Calculated properties

r²SCAN gives ordered Cd0.25Hg0.25Zn0.5Te in Amm2, no. 38 a lattice constant a of 4.467 Å, a lattice constant b of 8.925 Å and a lattice constant c of 12.77 Å.
HSEsol gives Ga2CaAs2 in P63/mmc, no. 194 a computed widest gap near the Fermi level of 0.449 eV and a computed gap between filled and empty levels of 0.449 eV.
r²SCAN predicts that substitutional Ta on the Zr site (TaZr) in AlPdZr2 in P4/mmm, no. 123 (1 in 16) has a lattice constant a of 3.027 Å, a lattice constant c of 8.037 Å, a mean distance from the doped site to its 12 nearest neighbours of 2.920 Å and a change in volume per atom of -0.864 %.
HSE06 gives substitutional In on the Ir site (InIr) in Zn3AuRhIrZr3 in P3, no. 143 (1 in 6) (remark: doubtful: it includes the strain energy of another functional's geometry) a substitution energy of 1.5 eV.
r²SCAN+D3(BJ) gives SrBiAsS6 in P312 a volume of 25 Å³ per atom.
r²SCAN+D3(BJ) gives substitutional Sb on the Se site (SbSe) (site 1 of 7) in Mo3TaSe7Te in P1, no. 1 (1 in 14) a substitution energy of 2.0 eV.
optB88-vdW predicts that a neutral Cu interstitial in K2Cd3SnP4 in P1 (30-atom cell, from the pure elements) (remark: doubtful: it includes the strain energy of another functional's geometry) has a formation energy of 1.2 eV.
HSE06 gives the (110) surface of Au4CuGa2 in Pbam (10.9 Å film) a work function of 4.8 eV.
PBEsol predicts that the (101) surface of RhW in P4/mmm, no. 123 (4.5 Å film) has a work function of 5.0 eV.
PBEsol+SOC gives VTaHf in P3m1, no. 156 a density of states within about 0.4 eV of the Fermi level of 1.409 states/eV per atom, a largest spin moment on one atom of 0.384 μB and a largest orbital moment on one atom, in size of 0.052 μB.
HSE06 predicts that the (110) surface of InRh2Y3 in P4/mmm, no. 123 (4.8 Å film) has a work function of 3.3 eV.
r²SCAN gives Pt4Al5In in Cm a mean distance from In to its 6 nearest neighbours of 2.758 Å and a mean distance from Al to its 6 nearest neighbours of 2.647 Å.
PBEsol predicts that PdZn3Ir4La4 in P2/m, no. 10 has a longitudinal speed of sound in a polycrystal of 3.931 km/s, a transverse speed of sound in a polycrystal of 1.823 km/s and an elastic Debye temperature of 230.7 K.
HSE06 predicts that the (110) surface of Mn3Cd2O8 in C2/m, no. 12 (15.1 Å film) (remark: not the ground state) has a surface energy of 1.1 J/m².
HSE06 gives Mg2SSe in I-42d a lattice constant a of 5.811 Å, a lattice constant c of 11.59 Å, a density of 2.709 g/cm³, a mean distance to the nearest neighbour of 2.488 Å and a shortest distance between two atoms of 2.460 Å.
SOGGA11 gives the neutral Hf vacancy (VHf) in ordered Hf0.5Ti0.5Rh3 in P4/mmm, no. 123 (32-atom cell) a density of states within about 0.4 eV of the Fermi level of 0.992 states/eV per atom.
BEEF-vdW gives the (101) surface of Ru2IrCuAl2 in P4/mmm (8.4 Å film) a surface energy of 2.4 J/m².
r²SCAN gives substitutional Ca on the Sn site (CaSn) in ilmenite cadmium metastannate in R-3, no. 148 (1 in 8) a net spin moment of the cell of 2 μB and a largest spin moment on one atom of 0.191 μB.
PBEsol predicts that Sc2YN3 in Cmcm, no. 63 has a formation energy of -1.8 eV per atom.
EAM (force field) gives AlCo2Mo in Fm-3m, no. 225 a longitudinal speed of sound in a polycrystal of 5.004 km/s, a transverse speed of sound in a polycrystal of 2.167 km/s and an elastic Debye temperature of 304.8 K.
PBEsol predicts that the (10-10) surface of RhBa2 in P-3m1, no. 164 (15.4 Å film) has a density of states within about 0.2 eV of the Fermi level of 0.746 states/eV per atom.
HSE06 predicts that Am4As3P in Pm-3m (remark: doubtful: it includes the strain energy of another functional's geometry) has an energy of mixing from AmP and AmAs in the Fm-3m structure of -97.25 meV/atom.
SevenNet-l3i5 (machine-learned potential) predicts that Zr3Rh2PdAl2In in Amm2 (remark: doubtful: it relaxed to a cell whose proportions differ from the given one's by over 8%) has a transverse speed of sound in a polycrystal of 1.573 km/s and an elastic Debye temperature of 200.4 K.
HSE06 predicts that the neutral Au vacancy (VAu) (next to 6 Ba and 1 Pt) in ZnAu2PtBa6 in R3, no. 146 (30-atom cell) has a density of states within about 0.4 eV of the Fermi level of 0.703 states/eV per atom.
vdW-DF2 predicts that the (100) surface of D022 Ni3Ta (7.2 Å film) has a density of states within about 0.2 eV of the Fermi level of 0.978 states/eV per atom.
PBEsol gives Zn2BaO3 in Immm, no. 71 a shear modulus (Hill average) of 54.30 GPa, a Young's modulus (Hill average) of 142.5 GPa and a Poisson's ratio (Hill average) of 0.312.
HSE12s predicts that the (010) surface of InBiSe3 in Pnma, no. 62 (8.2 Å film) (remark: doubtful: the step to a band edge, which was taken from another method's bands, may not hold here) has a computed smallest direct gap of 2.234 eV.
r²SCAN gives the (11-20) surface of Ga4CoRh2La in R-3m, no. 166 (6.2 Å film) a mean distance to the nearest neighbour of 2.530 Å, a distance between the film's outermost nuclei of 4.451 Å and a shortest distance between two atoms of 2.385 Å.
rev-vdW-DF2 predicts that the (110) surface of CaPtP in Pmc21 (11.5 Å film) (remark: doubtful: the gap is so narrow that the bands may be crossed or inverted) has a computed band gap of 0.0 eV.
r²SCAN gives substitutional Ga on the B site (GaB) in Mn2LaBSi2 in P4/mmm, no. 123 (1 in 4) (remark: doubtful: the cells may be in different spin or electronic states, so their differences needn't come from the stated change) a substitution energy of 0.5 eV.
MS1 gives NbNiAl2 in I-4m2 a density of states within about 0.4 eV of the Fermi level of 0.794 states/eV per atom.
HSE06 predicts that the (010) surface of Y2Ni2Ga in Immm (7.9 Å film) (remark: doubtful: the k-mesh, or the interpolation on it, may be too coarse) has a work function of 3.5 eV.